Computed values

a (001) superlattice of perovskite SrTiO3 and SrHfO3, 1 and 3 cation planes in turn, stress-free, space group Pc, pseudocubic axes a ≤ b by r²SCAN+rVV10 (remark: not checked against measurements) → lattice parameter a 4.046 Å, unit cell parameter b 4.046 Å, unit-cell edge length c 4.027 Å, volume per formula unit 65.90 Å^3, mean metal–anion–metal bridging angle between octahedra 159.9 degrees, maximum lattice angle deviation from 90° 0.1 degrees
polar Pca2₁ Hf0.5Zr0.5O2 with cation-site Y and anion-site F fractions of 12.5% and 6.25% respectively, zero pressure, one Hf14Zr14Y4O60F4 SQS by r²SCAN+rVV10 (remark: not checked against measurements) → lattice parameter a 5.284 Å, b-axis lattice parameter 5.082 Å, cell parameter c 5.115 Å
AlN in the zinc blende structure with titanium occupying 8.33% of the cation sites and carbon 8.33% of the anion sites, zero pressure, one Al44Ti4C4N44 SQS by r²SCAN+rVV10 (remark: not checked against measurements) → lattice parameter a 4.400 Å
Al0.67Sc0.33N in the zinc blende structure with zinc occupying 4.17% of the cation sites and oxygen 4.17% of the anion sites, zero pressure, one Al30Sc16Zn2N46O2 SQS by DFT (r2SCAN) (remark: not checked against measurements) → lattice parameter a 4.544 Å
BeO in the flat-layer P6_3/mmc-type hexagonal structure (planarity imposed), 4.17% of cation sites occupied by Mg, zero pressure, one Be46Mg2O48 SQS by DFT (LDA) (remark: not checked against measurements) → lattice parameter a 2.717 Å, cell parameter c 4.683 Å
perovskite SrZrO3 supercell of 8 formula units with 1 Zr replaced by Y and another 1 by Ta, lowest-energy configuration found, zero stress, space group P-1, pseudocubic axes with a ≤ b ≤ c by DFT (PBEsol) (remark: not checked against measurements) → lattice parameter a 4.087 Å, unit cell parameter b 4.097 Å, unit-cell edge length c 4.103 Å, volume per formula unit 68.69 Å^3, mean metal–anion–metal bridging angle between octahedra 154.5 degrees, maximum lattice angle deviation from 90° 0.6 degrees
polar orthorhombic (Pca21) Hf0.5Zr0.5O2 with Ag on 6.25% of the cation sites and compensating vacancies on 4.69% of the O sites, stress-free, one quasi-random Hf15Zr15Ag2O61 cell by DFT (PBEsol) (remark: not checked against measurements) → lattice parameter a 5.223 Å, b-axis lattice parameter 5.042 Å, cell parameter c 5.093 Å
Al-doped zinc-blende ZnO (4.17% of cation sites) with 2.08% compensating cation vacancies, zero pressure, one Zn45Al2O48 SQS by DFT (LDA) → lattice parameter a 4.481 Å